crystal & symmetry & case & functional & E_vac − EF [eV] & expt. \\
\hline
AgCuAl (100) surface & I4mm & film thickness 11.0 Å & r2SCAN & 4.23 & - \\
TaSnSe4 & P2/m & nanosheet, thickness of 2 layers & r2SCAN & 5.40 & - \\
ZnAuGe2 (100) surface & Pmn2_1 & film thickness 6.0 Å & PBE & 4.38 & - \\
Cu4Al3 (11-20) surface & R-3m & film thickness 4.0 Å & PBEsol & 4.47 & - \\
L10 CoPt (110) surface & - & film thickness 5.7 Å & PBE & 5.07 & - \\
TiVCN (110) surface & P4/mmm & film thickness 10.4 Å & WC & 3.79 & - \\
RuPt & P-6m2 & (11-20) surface, 8.2 Å film & r2SCAN+rVV10 & 5.06 & - \\
AuPb2Sn2 & Aea2 & (100) surface, 6.9 Å film & PBEsol & 3.73 & - \\
HfGe2 & Cmcm & (010) surface, 22.1 Å film & PBEsol & 4.31 & - \\
ScCuP2 (100) surface & P4/nmm & film thickness 5.4 Å & PBE & 4.56 & - \\
Hf3TaSSe7 & - & sheet & revPBE & 4.85 & - \\
cuprostibite (Cu2Sb) & - & (001)-oriented surface, film thickness 6.2 Å & PBE & 4.75 & - \\
MnFeCo & I4mm & (100) surface, 5.6 Å film & r2SCAN & 3.88 & - \\
TaSi2 (001) surface & I4/mmm & film thickness 12.3 Å & PBEsol & 4.19 & TaSi2 (P6222): work function = 4.71 eV (298 K) \\
Ag3CuSn2 (010) surface & Immm & film thickness 4.2 Å & PBEsol & 4.17 & - \\
LaGeSn (100) surface & I-4m2 & film thickness 8.7 Å & LDA & 3.31 & - \\
ordered NiGe0.5Si0.5 (110) surface & Pmm2 & film thickness 6.9 Å & PBE & 4.70 & - \\
Ti2VN3 (001) surface & I4/mmm & film thickness 18.8 Å & r2SCAN+rVV10 & 3.13 & - \\
IrNiSi2 & - & (010) slab, ≈12-Å-thick layer with the outermost Ir substituted by Pt, indices in the ordered crystal's lattice basis & PBE & 4.62 & - \\
η-AuSn4 (001) surface & Ccce & film thickness 10.0 Å & LDA & 4.54 & - \\
ordered W0.5Mo0.5GeSi (010) surface & Amm2 & film thickness 4.6 Å & PBE & 4.45 & - \\
TiSnSe4 & P2/m & sheet, 4 layers & r2SCAN+SOC & 5.90 & - \\
TaAsP (110) surface & C2/m & film thickness 12.3 Å & PBEsol & 5.12 & - \\
AuCu5 (001) surface & P2/m & film thickness 12.8 Å & PBEsol & 4.55 & - \\